Computed values

crystal, symmetry, case, method, result
C, Fd-3m, "Mg on C's site next to O on C's site, charge +2, spin 1, about C3v symmetry, nucleus: C with 4 C at 1.49 to 1.55 Å, 1.49 Å from the atom with the most spin, mean of 6 alike", PBEsol on HSE06 geometries, isotropic ¹³C hyperfine coupling constant -4.63 MHz; axial component b of the carbon-13 hyperfine tensor (A∥ = a + 2b) 1.49 MHz; net unpaired spin inside the atomic Voronoi polyhedron 0.019 electrons
3C-SiC, -, "C–N defect pair (C_{Si}–N_{C}), 3C polytype, charge 0, spin 1/2, about C3v symmetry, nucleus: C with 1 C at 1.56 Å and 3 Si at 1.91 to 1.94 Å, 1.56 Å from the atom with the most spin, mean of 3 alike", HSE06 hybrid DFT, isotropic ¹³C hyperfine coupling constant -14.8 MHz; axial component b of the carbon-13 hyperfine tensor (A∥ = a + 2b) 0.94 MHz; net unpaired spin inside the atomic Voronoi polyhedron 0.010 electrons; site-projected net spin of s character (PAW sphere) -0.003 electrons; p-orbital spin population in the atom's PAW sphere -0.009 electrons